Calculated properties

## CaMnSiCO6 (space group R3)
r2SCAN+rVV10 results
heat of formation: -2.37 eV atom⁻¹

## trigonal tantalum nickel arsenide TaNi2As2 (space group P-3m1, No. 164)
r2SCAN+rVV10 results
calculated band-gap energy: 0.00 eV

## tetragonal rubidium mercury fluoride Rb2HgF5 (space group P4/mmm, No. 123), fixed Cs2HgF5 cell
HSE06 results
calculated band-gap energy: 0.00 eV

## hexagonal intermetallic CrAl5 (space group P6_322, No. 182)
SCAN+rVV10 results
atomic volume: 14.3 Å^3/atom

## orthorhombic intermetallic Sr2Pt2Al (space group Immm, No. 71), fixed Sr2Pt2Sn cell
rev-vdW-DF2 results
mean density of states in a window of roughly ±0.2 eV centred on EF: 0.453 states/eV per atom

## orthorhombic calcium manganese oxide Ca2MnO3 (space group Immm, No. 71)
r2SCAN results
remark: without LO-TO splitting
top zone-centre optical mode: 660 1/cm

## cubic intermetallic Zr2RhZn (space group Fm-3m, No. 225)
PET-OMAD-S (machine-learned potential) results
bulk modulus: 137 GPa

## monoclinic ordered In0.75Ga0.25Se0.5S0.5 (space group Cm, No. 8), external pressure of 1.5 GPa
LDA results
calculated lowest direct bandgap: 0.900 eV

## monoclinic ordered CaSn0.5Ge0.5Te2 (space group P2/m, No. 10)
evGW0@r2SCAN results
calculated band-gap energy: 1.75 eV

## Al2SiTe (space group I-42d)
PBEsol results
atomic volume: 26.2 Å^3/atom

## tetragonal intermetallic RuCu4Al5 (space group P4/m, No. 83)
PBEsol results
bulk modulus: 150 GPa

## cubic intermetallic Hf2RuCu (space group Fm-3m, No. 225)
PET-OMAD-S (machine-learned potential) results
remark: without LO-TO splitting
top zone-centre optical mode: 156 1/cm

## weberite-type La3O7Ta (space group Cmcm, No. 63), -3% [010] uniaxial strain
HSE06 results
calculated band-gap energy: 4.89 eV
observed: unstrained La3O7Ta (orthorhombic weberite, Cmcm): band gap 4.6 eV

## hexagonal CMo2Si (space group P6_3/mmc, No. 194)
PBEsol results
atomic volume: 12.6 Å^3/atom

## monoclinic ordered Ba0.5Sr0.5LaI5 (space group C2, No. 5)
r2SCAN results
remark: doubtful: the cell and its end members may not have kept one structure
E_mix (ref. BaLaI5 and SrLaI5, both C2/c): 1.085 meV/atom

## NiAgCu3 (space group R3m)
HSE03 results
net spin moment: 0.20 μB/atom